First-principles data

## Cd<sub>5</sub>ZnSe<sub>2</sub>Te<sub>4</sub> (P3m1, #156)
vdW-DF-C09 results
formation energy: -0.30 eV/atom